First-principles data

Q: What does RPBE//r2SCAN+rVV10 give for the removal of one surface atom as AlO(g) on O-covered Al(100) at a coverage of 25.1 O atoms/nm², starting from the clean surface (1.27 nm² surface cell) (remark: not checked against measurements; a rebuilt layer, which a real surface needn't reach; an upper bound)?
A: The E_removal (easiest site found, any ligands from the surface) is 6.58 eV.

Task: estimate the r2SCAN+rVV10 result for the reaction MoO2Cl2 → MoO2Cl* + Cl* at a full inhibitor layer of 3-hexyne (bound by hexyne → C6H9* + ½ H2; 2.8 per nm²), less one molecule per cell, on clean TiN(100) surface (1.78 nm² supercell).
Answer: transition-state Mo–Cl distance (reacting atoms) 3.43 Å and transition-state Cl–Ti distance (reacting atoms) 2.90 Å

Q: What does ωB97M-V//r2SCAN+rVV10 give for the etch step (*Si)3SiF + ClF(g) → (*Si)2SiF2 + *SiCl (ClF breaking the Si-Si back bond) on Si(111), with one F on each top Si atom (1.15 nm² cell) (remark: not checked against measurements; a ligand bridges two atoms, which the equation doesn't show; other bonds change too)?
A: The reaction energy with the separated reactants as the zero of energy is -2.50 eV.

Q: What does transition-state theory on rev-vdW-DF2//r2SCAN+rVV10 give for Mo(CO)6 adsorbed on a full inhibitor layer of butylphosphonic acid (bound by BuPO3H2 + OH* → PC4H10O3* + H2O; 3.4 per nm²), less one molecule per cell, on non-crystalline SiO2 with 4.1 surface OH groups per square nanometer (1.45 nm² supercell) (remark: not checked against measurements; one patch of a glass that a learned potential made; the slab has a lower form; with estimated vibrations)?
A: The Arrhenius activation energy E_a,des for desorption of the intact molecule, T = 250 °C is 0.65 eV, the common logarithm of k_des in s⁻¹ for the molecularly adsorbed species leaving intact at 150 °C is 8.6, the common logarithm of k_des in s⁻¹ for the molecularly adsorbed species leaving intact at 250 °C is 10.1 and the common logarithm of k_des in s⁻¹ for the molecularly adsorbed species leaving intact at 350 °C is 11.1.

Q: What does RPBE on r2SCAN geometries give for Hf migration by the vacancy mechanism in Ru [P63/mmc] (on Ru's site, paired with a vacancy of Ru) (remark: not checked against measurements)?
A: The 3D migration barrier is 2.09 eV, the highest saddle-point energy for solute jumps, relative to the most stable solute–vacancy pair is 0.59 eV and the solute–vacancy binding energy (positive = attractive) is 0.35 eV.

Task: estimate the PBE0-D3(BJ)//ωB97X-D3(BJ) result for the gas-phase dissociative electron attachment e⁻ + BBr3(NCMe) → BBr2(NCMe) + Br⁻ (NCMe: acetonitrile) (remark: not checked against measurements).
Answer: 0 K thermochemical limit for the reaction -0.46 eV

Q: What does r2SCAN+rVV10 give for perovskite BaSnO3 ((001) film at -1% biaxial strain, space group P4/mmm, pseudocubic axes a ≤ b) (remark: this method missed its lab check; functionals give different space groups; r2SCAN+rVV10 missed a lab check of how strain shifts anatase's soft mode)?
A: The soft-mode frequency along the a axis is 140 cm^-1, the wavenumber of the soft transverse optical phonon polarised along b is 140 cm^-1, the ω_soft (E ∥ c) is 139 cm^-1, the relative contribution of the soft mode to the lattice dielectric constant along a is 0.30, the soft-mode fraction of the ionic dielectric tensor component ε_ion,bb is 0.30 and the soft-mode fraction of the ionic dielectric tensor component ε_ion,cc is 0.29.

Q: What does DD-PBE0 + transition-state theory with r2SCAN prefactors give for an O vacancy binding two H atoms in amorphous In-Ga-Zn-O (In:Ga:Zn = 1:3:2) (site average) (remark: a learned potential made the glass; not checked against measurements)?
A: The common logarithm of the jump frequency in s⁻¹ for the lowest-barrier H migration step among metal cations, charge state 0, at 100 °C is 4.2, the common logarithm of the jump frequency in s⁻¹ for the lowest-barrier H migration step among metal cations, charge state 0, at 250 °C is 6.3 and the common logarithm of the jump frequency in s⁻¹ for the lowest-barrier H migration step among metal cations, charge state 0, at 400 °C is 7.9.

Q: What does binary-encounter-Bethe (BEB) theory on Hartree-Fock orbitals with an ωB97M-V threshold give for gaseous Mo(tBu)F5 (name: (tert-butyl)pentafluoromolybdenum) (remark: not checked against measurements; Hartree-Fock's electronic state may differ from DFT's)?
A: The total electron impact ionisation cross-section at 100 eV is 17.2 Å², the total electron impact ionisation cross-section at 200 eV is 15.2 Å², the total electron impact ionisation cross-section at 500 eV is 9.71 Å² and the total electron impact ionisation cross-section at 1000 eV is 6.10 Å².

Task: estimate the r2SCAN+rVV10 result for Hf0.5Zr0.5O2 with the monoclinic P21/c structure, Y acceptors on 12.5% of the cation sublattice, O-site vacancies (3.12%) providing charge compensation (epitaxial constraint: polar phase (001), biaxial strain -2%, orientation of lowest energy for this phase, 1 SQS, Hf14Zr14Y4O62).
Answer: crystal density 7.758 g/cm³ and effective polar phonon wavenumber 355 cm^-1

Task: estimate the ωB97X-D3(BJ) result for gaseous BO2⁺ (triplet, cation of: boron dioxide).
Answer: zero-point vibrational energy (ZPVE) 0.210 eV

Task: estimate the DFT (r2SCAN) result for substitutional F at the O site in amorphous In2O3 (O site initially coordinated by four In (2.09, 2.14, 2.21, 2.27 Å), Fermi level at the CBM, chemical potentials from ½F2 and ½O2) (remark: a learned potential made the glass; not checked against measurements; one site in one model).
Answer: E^f (q = +1) -1.70 eV

Task: estimate the RPBE result for an adatom of silicon on the Si-terminated (10-10) facet of TaSi2 (C40) (topmost atoms moved to the most favorable positions found, as-cut periodicity retained) (remark: the same calculation in r2SCAN missed its lab check on pure metals' adatoms; its lowest form is Si vacancy plus 2 × Si adatom; a lower path may exist; this form of the face wouldn't be stable in equilibrium).
Answer: activation energy for migration along [010] 1.23 eV, migration barrier along [010] relative to the lowest metastable state on the path 0.72 eV, migration barrier across [010] 1.27 eV and migration energy barrier E_m across [010] with respect to the path's lowest metastable configuration 0.76 eV

Q: What does scalar-relativistic r2SCAN give for the titanium–zirconium neutral-atom pair in isolation (lowest-energy state found, μ > 0 for Zr(δ+) polarity)?
A: The net electric dipole at a pair distance of 0.6 Å is 2.74 D, the net electric dipole at a pair distance of 0.7 Å is 2.60 D, the net electric dipole at a pair distance of 0.8 Å is 1.69 D, the net electric dipole at a pair distance of 0.9 Å is 1.01 D, the net electric dipole at a pair distance of 1 Å is 0.28 D and the net electric dipole at a pair distance of 1.1 Å is 0.45 D.

Q: What does transition-state theory on optB88-vdW//r2SCAN+rVV10 give for tetrakis(dimethylamido)hafnium adsorbed on a full inhibitor layer of diethyl sulfide (bound by Et2S → C4H9S* + ½ H2; 2.7 per nm²) on bare (111) face of copper (1.48 nm² supercell) (remark: not checked against measurements; with estimated vibrations)?
A: The Arrhenius activation energy E_a,des for desorption of the intact molecule, T = 250 °C is 0.82 eV, the common logarithm of k_des in s⁻¹ for the molecularly adsorbed species leaving intact at 150 °C is 9.3, the common logarithm of k_des in s⁻¹ for the molecularly adsorbed species leaving intact at 250 °C is 11.2 and the common logarithm of k_des in s⁻¹ for the molecularly adsorbed species leaving intact at 350 °C is 12.5.

Task: estimate the DD-RSH-CAM result for O incorporated on the As sublattice in cubic boron arsenide [F-43m] (remark: this method missed its lab check).
Answer: donor level (0/+) above E_v 0.42 eV, donor level (0/+) below E_c 1.37 eV, acceptor level (-/0) above E_v 1.17 eV and acceptor level (-/0) below E_c 0.62 eV

Q: What does r2SCAN ΔSCF give for an O atom (neighbours Zn at 1.96 Å (which has 4 O), Zn at 1.98 Å (4 O), In at 2.25 Å (5 O), In at 2.29 Å (6 O); 2.46 Å from the defect) at interstitial H (charge -1; as H on metal; nearest metals Zn at 1.6 Å, In at 2.1 Å, Ga at 2.7 Å, Zn at 2.8 Å and In at 3.2 Å) in a-InGaZnO (In:Ga:Zn = 2:1:1) (remark: not checked against measurements; a learned potential made the glass; usually not the lowest form at this charge; without the cell's charged background, about 0.2 eV higher per unit of positive charge)?
A: The oxygen 1s core-level binding energy minus its mean value in the film without defects is -0.34 eV.

Task: estimate the r2SCAN+rVV10 result for the reaction NMe3 → C3H8N* + H* (by C-H scission; NMe3 = trimethylamine) on bare (110) face of tungsten (1.13 nm² supercell).
Answer: Bader charge of the reacting C atom at the transition state 0.06 e and Bader charge of the reacting H atom at the transition state -0.15 e

Task: estimate the HSE06 on r2SCAN+rVV10 geometries result for HfO2 with the monoclinic P21/c structure, Er acceptors on 12.5% of the cation sublattice, O-site vacancies (3.12%) providing charge compensation (fully relaxed, single Hf28Er4O62 SQS) (remark: not checked against measurements; 4f levels left out).
Answer: highest occupied level relative to that of the polar Pca2_1 phase, aligned at the anions -0.02 eV and CBM relative to the polar Pca21 phase's CBM, anion-aligned -0.16 eV

Q: What does r2SCAN-D4//ωB97X-D3(BJ) give for the gas-phase dissociative ionization e⁻ + HMe-amd → CH3NHCNCH3 + CH3⁺ + 2 e⁻ (parent molecule: N,N'-dimethylacetamidine)?
A: The 0 K thermochemical limit for the reaction is 13.62 eV.

Q: What does HSE06 on r2SCAN+rVV10 geometries give for Lu-substituted Al0.83Sc0.17N in the rocksalt structure (Lu cation-site fraction 4.17%) (fully relaxed, single Al38Sc8Lu2N48 SQS) (remark: not checked against measurements)?
A: The VBM relative to wurtzite, aligned at the anions is 1.29 eV and the shift of the conduction band minimum from its wurtzite-phase value, referenced to the anions is -0.75 eV.

Q: What does r2SCAN+rVV10//rev-vdW-DF2 give for SiH3SiH* on TiSi2(131) (C54 phase, Si/Ti termination, cell with a < b < c) (remark: the same calculation in rev-vdW-DF2 missed its lab check; an adsorbate has partly split)?
A: The formation energy referenced to gas-phase SiH4 and H2 is -1.89 eV.

Q: What does r2SCAN+rVV10 give for polar orthorhombic (Pca21) HfO2 with Ti on 6.25% of the cation sites ((111)-oriented film at 0% biaxial strain, single Hf30Ti2O64 special quasirandom structure) (remark: not checked against measurements)?
A: The computed band gap (counting any defect levels) is 3.4 eV.

Q: What does DFT (r2SCAN) give for Al incorporated on the C sublattice in silicon carbodiimide nitride [Aea2]?
A: The nearest-neighbor Al-N distance (charge state -1) is 1.66 Å and the aluminum displacement from the lattice site in the -1 charge state is 0.05 Å.